Simulation summary

Formula & Symmetry & Method & Result \\
\hline
Rb$_{4}$La$_{3}$CeO$_{8}$ & R-3m, No. 166 & r2SCAN+U & spacing between the uppermost valence band and the next one of like spin 2.81 eV; absolute VBM↑–VBM↓ separation 2.82 eV \\
BaPdPtO$_{6}$ & P312, No. 149 & r2SCAN & spacing between the uppermost valence band and the next one of like spin 0.01 eV \\
TcIBr$_{3}$ & Cc, No. 9 & r2SCAN+rVV10 & spacing between the uppermost valence band and the next one of like spin 0.01 eV \\
α-nickel(II) sulfide & - & r2SCAN & spacing between the uppermost valence band and the next one of like spin 0.00 eV \\
Ba$_{2}$CoF$_{6}$ & Cmce, No. 64 & r2SCAN+U & spacing between the uppermost valence band and the next one of like spin 0.00 eV; absolute VBM↑–VBM↓ separation 0.59 eV \\
TlAg$_{2}$HgF$_{8}$ & F222, No. 22 & r2SCAN & spacing between the uppermost valence band and the next one of like spin 0.01 eV \\
TlRu(SO$_{4}$)$_{2}$ & C2/m, No. 12 & r2SCAN & spacing between the uppermost valence band and the next one of like spin 0.26 eV \\
NaTlMnBr4 & P21/m & r2SCAN+U+rVV10 & spacing between the uppermost valence band and the next one of like spin 0.04 eV \\